Calculated properties

Crystal  Space group  System  Theory  Remark  Result
orthorhombic SrCa₂Ga₄  Immm, orthorhombic  -  PET-OMAD-S (machine-learned potential)  -  bulk elastic modulus 35 GPa
Ru2Pt  Immm  -  r2SCAN+D3(BJ)-ATM  -  D(E) averaged from about 0.2 eV below to about 0.2 eV above E_F 0.771 states/eV per atom; mean Fermi velocity ⟨v_F⟩ 5.097 10⁵ m/s; direction-averaged Drude plasma frequency 7.173 eV; ρ × λ (directional average) 6.094 10⁻¹⁶ Ω m²
tetragonal TaTi₅C₃N₃  P4mm, tetragonal  -  PET-MAD-S 1.6 (machine-learned potential)  -  formation enthalpy -1.5 eV/atom
SrRh2As2  I4/mmm  -  WC  -  D(E) averaged from about 0.2 eV below to about 0.2 eV above E_F 0.643 states/eV per atom
orthorhombic TaMoN₂  Pmn2₁, orthorhombic  -  DFT (PBEsol)  -  bulk elastic modulus 259 GPa
Au3NbTe4  P-43m  -  PET-MAD-S 1.6+D3(BJ) (machine-learned potential)  -  Voigt–Reuss–Hill shear modulus 18.08 GPa; Young's modulus E in the Hill approximation 46.82 GPa; elastic modulus C11 73.97 GPa; elastic modulus C12 20.05 GPa; elastic modulus C44 13.76 GPa; ν_VRH 0.295
Ta₂GaC MAX phase  -  +2.4% uniaxial strain along [1-100]  r2SCAN+SOC  -  calculated band gap 0.0 eV
SnZn4Te2Se3  Cm  -  DFT (PBEsol)  -  harmonic mean of the directional hole effective masses 0.651 mₑ; Voigt–Reuss–Hill shear modulus 15.40 GPa; Young's modulus E in the Hill approximation 41.36 GPa; ν_VRH 0.343; aggregate compressional wave velocity V_P 3.412 km s⁻¹
tetragonal BaGa₂SiN₄  I-42m, tetragonal  -  PET-MAD-S 1.6 (machine-learned potential)  -  lowest zone-centre optic mode frequency (negative when imaginary) 157.3 cm⁻¹; lattice thermal conductivity at room temperature, averaged over x, y and z 6.985 W m⁻¹ K⁻¹; basal-plane (⊥ c) lattice thermal conductivity at room temperature 7.382 W m⁻¹ K⁻¹; lattice thermal conductivity parallel to c (300 K) 6.192 W m⁻¹ K⁻¹; isotopically pure lattice thermal conductivity κ_pure at room temperature, averaged over x, y and z 7.035 W m⁻¹ K⁻¹
tetragonal Ru₄GeSi  P4/mmm, tetragonal  -  PBEsol+DMFT  -  calculated band gap 0.0 eV
cubic Ir₂AlSi  Fm-3m, cubic  -  rev-vdW-DF2  -  D(E) averaged from about 0.2 eV below to about 0.2 eV above E_F 1.084 states/eV per atom; mean Fermi velocity ⟨v_F⟩ 2.632 10⁵ m/s
tetragonal Cs₂MoF₅  P4/mmm, tetragonal  +1.5% biaxial strain in the (001) plane  r2SCANh  not the ground state  largest local spin magnetic moment μ_spin 2.577 μB